Calculated properties

DFT (r2SCAN) predicts that Pt2O3 (R-3m) has a formation energy of -0.4 eV per atom.